Calculated properties

At the transition-state theory on rev-vdW-DF2//r²SCAN+rVV10 level, the reaction Ru(tmm)(CO)3 → Ru(tmm)(CO)2* + CO* (Ru(tmm)(CO)3 = tricarbonyl(trimethylenemethane)ruthenium) at a full inhibitor layer of CF3C2H4SH (bound by CF3C2H4SH → C3H4SF3* + ½ H2; 5.6 per nm²), less one molecule per cell, on clean TiN(100) surface (1.78 nm² supercell, gas pressure 10 Pa) (remark: not checked against measurements; a structure isn't fully relaxed; from a constrained structure, not a true saddle; its electronic state is in doubt; with estimated vibrations) shows an Arrhenius activation energy referenced to the adsorbed state at 250 °C of 3.29 eV and a log10(k/s⁻¹) from the adsorbed state at 250 °C of -20.4.
According to transition-state theory on optB88-vdW//r²SCAN+rVV10, the reaction Cl* + Hf(MeCp)2Me(OMe) → OMe* + Hf(MeCp)2MeCl (Hf(MeCp)2Me(OMe) = methoxo(methyl)bis(methylcyclopentadienyl)hafnium) on (101) face of α-cristobalite (SiO2) bearing 4.9 chlorine atoms per square nanometer (1.63 nm² supercell, gas pressure 10 Pa) (remark: r2SCAN+rVV10 missed its lab check on sticking probabilities; a higher saddle may lie on the way; an unconfirmed saddle; from a constrained structure, not a true saddle) has an Arrhenius activation energy referenced to the adsorbed state at 250 °C of 0.91 eV, a log10(k/s⁻¹) from the adsorbed state at 250 °C of 1.4, a log10 of the reverse rate constant in s⁻¹ at 250 °C of -1.8 and a log10 of the fraction of impinging molecules that react at 250 °C of -9.5.
At the transition-state theory on HSE06-D3(BJ)//r²SCAN+rVV10 level, the reaction Mo(cht)(CO)2* + H2 → Mo(cht)(CO)2(H2) (which leaves the surface) on product state of Mo(cht)(CO)3 → Mo(cht)(CO)2* + CO on amorphous HfO2 with 6.7 OH per nm² (1.19 nm² supercell, gas pressure 10 Pa) (remark: not checked against measurements; a higher saddle may lie on the way; one patch of a glass that a learned potential made; the precursor's own reaction is doubtful; the reference surface relaxed to a lower form; the surface rearranged as it relaxed) shows an Arrhenius activation energy referenced to the adsorbed state at 250 °C of 0.75 eV, a log10(k/s⁻¹) from the adsorbed state at 250 °C of 4.4, a log10 of the reverse rate constant in s⁻¹ at 250 °C of 7.1 and a log10 of the fraction of impinging molecules that react at 250 °C of -9.2.
At the transition-state theory on rev-vdW-DF2//r²SCAN+rVV10 level, the reaction Cu-[C4H11Si]* + HfCl4 → Cu-HfCl3* + [C4H11Si]Cl at a full inhibitor layer of butylsilane (bound by SiH3(nBu) → SiC4H11* + ½ H2; 6.1 per nm²), less one molecule per cell, on clean Cu(111) surface (1.48 nm² supercell, gas pressure 10 Pa) (remark: not checked against measurements; from a constrained structure, not a true saddle; with estimated vibrations) shows an Arrhenius activation energy referenced to the adsorbed state at 250 °C of 2.34 eV, a log10(k/s⁻¹) from the adsorbed state at 250 °C of -9.8, a log10 of the reverse rate constant in s⁻¹ at 250 °C of 9.7 and a log10 of the fraction of impinging molecules that react at 250 °C of -23.5.
According to transition-state theory on optB88-vdW//r²SCAN+rVV10, the reaction Al(iBu)3 → C12H26Al* + H* (by C-H scission; Al(iBu)3 = triisobutylaluminium) at a full inhibitor layer of butanethiol (bound by BuSH → C4H9S* + ½ H2; 5.7 per nm²) on clean Ru(0001) surface (1.57 nm² supercell, gas pressure 10 Pa) (remark: not checked against measurements; from a constrained structure, not a true saddle; the inhibitors move aside, over an unknown barrier; with estimated vibrations) has an Arrhenius activation energy referenced to the adsorbed state at 250 °C of 3.77 eV, a log10(k/s⁻¹) from the adsorbed state at 250 °C of -23.4 and a log10 of the fraction of impinging molecules that react at 250 °C of -34.4.
At the transition-state theory on r²SCAN+rVV10 level, the reaction C8H18O3P* + H2 → OctPO3H2 + H* at a full inhibitor layer of octylphosphonic acid (bound by OctPO3H2 → PC8H18O3* + ½ H2; 5.4 per nm²) on clean W(110) surface (1.48 nm² supercell, gas pressure 10 Pa) (remark: this method missed its lab check on layers' densities and losses) shows an Arrhenius activation energy referenced to the adsorbed state at 250 °C of 1.05 eV, a base-10 logarithm of the Arrhenius A factor for reaction from the adsorbed precursor state in s⁻¹ at 250 °C of 12.8, a log10(k/s⁻¹) from the adsorbed state at 250 °C of 2.6, an E_A (Arrhenius) for volatile product desorption at 250 °C of 2.01 eV, a log10 of the attempt frequency for desorption of the volatile product in s⁻¹ at 250 °C of 24.0 and a log10 k_des (k_des in s⁻¹) for the gaseous product at 250 °C of 4.7.
According to transition-state theory on optB88-vdW//r²SCAN+rVV10, the reaction [C8H17O3P]H* + Hf(NMe2)4 → [C8H17O3P]Hf(NMe2)3* + HNMe2 (Hf(NMe2)4 = tetrakis(dimethylamido)hafnium) at a full inhibitor layer of octylphosphonic acid (bound by OctPO3H2 + NH2* → PC8H18O3* + NH3; 4.3 per nm²) on amorphous Si3N4, surface groups: 4.3 NH2/nm² + 4.3 NH/nm² (1.16 nm² supercell, gas pressure 10 Pa) (remark: not checked against measurements; from a constrained structure, not a true saddle; its edge-sharing tetrahedra may be unusually reactive; one patch of a glass that a learned potential made; the slab has a lower form; with estimated vibrations) has an Arrhenius activation energy referenced to the adsorbed state at 250 °C of 4.33 eV, a log10(k/s⁻¹) from the adsorbed state at 250 °C of -33.2 and a log10 of the fraction of impinging molecules that react at 250 °C of -45.1.